First-principles data

Q: What does r²SCAN give for ordered Cd₀.₈Zn₀.₂Se₀.₄Te₀.₆ in R3m?
A: The lattice constant a is 4.451 Å, the lattice constant c is 54.66 Å, the density is 5.608 g/cm³ and the mean distance to the nearest neighbour is 2.667 Å.

Task: estimate the r²SCAN result for VRu2 in Immm (+0.8% biaxial strain in the (100) plane).
Answer: lattice constant a 2.691 Å, lattice constant b 3.705 Å, lattice constant c 8.193 Å, density 10.29 g/cm³, mean distance to the nearest neighbour 2.655 Å and shortest distance from Ru to its first shell of neighbours 2.655 Å

Task: estimate the r²SCAN result for Mg3GaN in Pm-3m.
Answer: lattice constant a 4.260 Å, density 3.364 g/cm³ and mean distance to the nearest neighbour 2.307 Å

In experiments on InSe (R3m), a = 4 Å (rhombohedral, X-ray diffraction) and the density is 5.53 g/cm³ (rhombohedral).
Task: estimate the HSE06+D3 result for γ-InSe in R3m.
Answer: lattice constant a 4.025 Å, lattice constant c 25.77 Å, density 5.340 g/cm³, mean distance to the nearest neighbour 2.639 Å, shortest distance from Se to its first shell of neighbours 2.639 Å and longest distance from Se to its first shell of neighbours 2.640 Å

Q: What does r²SCAN give for ZrPd5As in P4/mmm?
A: The lattice constant a is 4.029 Å, the lattice constant c is 7.053 Å, the density is 10.13 g/cm³ and the mean distance to the nearest neighbour is 2.619 Å.

Experiment gives unstrained Ba2Sb (La2Sb type, I4/mmm) a = 5.22, c = 18.46 Å (X-ray diffraction) and a density of 5.23 g/cm³ (X-ray diffraction).
Task: estimate the r²SCAN result for Ba₂Sb in I4/mmm (-1% [110] uniaxial strain).
Answer: lattice constant a 5.222 Å, lattice constant c 19.06 Å, density 5.067 g/cm³, mean distance to the nearest neighbour 3.580 Å, shortest distance from Ba to its first shell of neighbours 3.545 Å and longest distance from Ba to its first shell of neighbours 3.817 Å

Q: What does r²SCAN give for KNa2POS3 in Cm (+1.5% biaxial strain in the (001) plane)?
A: The lattice constant a is 7.864 Å, the lattice constant b is 9.700 Å, the lattice constant c is 5.729 Å, the density is 2.139 g/cm³, the mean distance to the nearest neighbour is 2.119 Å and the shortest distance from O to its first shell of neighbours is 1.531 Å.

Measurements on LaSn3 (Pm-3m) find a = 4.782 Å (ordered Cu3Au type).
Q: What does r²SCAN give for L12 LaSn₃?
A: The lattice constant a is 4.799 Å, the density is 7.440 g/cm³ and the mean distance to the nearest neighbour is 3.393 Å.

Q: What does r²SCAN give for MgY₂Al in Immm?
A: The lattice constant a is 5.208 Å, the lattice constant b is 5.211 Å, the lattice constant c is 7.370 Å, the density is 3.804 g/cm³, the mean distance to the nearest neighbour is 3.190 Å and the mean distance from Al to its 8 nearest neighbours is 3.191 Å.

Task: estimate the r²SCAN result for ScZrPSe in R3m.
Answer: lattice constant a 3.722 Å, lattice constant c 19.72 Å, density 5.184 g/cm³ and mean distance to the nearest neighbour 2.637 Å

Measurements on unstrained Ti3Cu4 (tetragonal, I4/mmm) find a = 3.13, c = 19.94 Å.
Task: estimate the r²SCAN result for Ti₃Cu₄ in I4/mmm (+0.5% [001] uniaxial strain).
Answer: lattice constant a 3.109 Å, lattice constant c 19.88 Å, density 6.877 g/cm³, mean distance to the nearest neighbour 2.573 Å, shortest distance from Cu to its first shell of neighbours 2.535 Å and longest distance from Cu to its first shell of neighbours 3.109 Å

Q: What does r²SCAN give for LiYPdSi in F-43m?
A: The lattice constant a is 6.435 Å, the density is 5.741 g/cm³ and the mean distance to the nearest neighbour is 2.787 Å.

Q: What does r²SCAN give for CuNb₂S₅O in P1 (+4.5% [010] uniaxial strain)?
A: The lattice constant a is 4.962 Å, the lattice constant b is 6.310 Å, the lattice constant c is 7.392 Å, the density is 3.615 g/cm³, the mean distance to the nearest neighbour is 2.168 Å and the longest distance from O to its first shell of neighbours is 2.021 Å.

Task: estimate the r²SCAN result for ordered ZnS₀.₂₅Se₀.₇₅ in P3m1 (-1% (0001) biaxial strain).
Answer: lattice constant a 3.912 Å, lattice constant c 13.06 Å, density 5.090 g/cm³, mean distance to the nearest neighbour 2.395 Å, shortest distance from S to its first shell of neighbours 2.334 Å and longest distance from S to its first shell of neighbours 2.372 Å

Task: estimate the HSE06 result for Ba₄SrAu₂S₇O in Cm (+3% (100) biaxial strain).
Answer: lattice constant a 12.70 Å, lattice constant b 9.941 Å, lattice constant c 8.357 Å, density 5.145 g/cm³, mean distance to the nearest neighbour 2.489 Å and shortest distance from Ba to its first shell of neighbours 2.494 Å

Q: What does r²SCAN give for HfMoSi₂C₄ in P3m1 (-1% (0001) biaxial strain)?
A: The lattice constant a is 3.192 Å, the lattice constant c is 11.02 Å, the density is 6.465 g/cm³, the mean distance to the nearest neighbour is 1.939 Å, the shortest distance from Si to its first shell of neighbours is 1.845 Å and the longest distance from Si to its first shell of neighbours is 1.941 Å.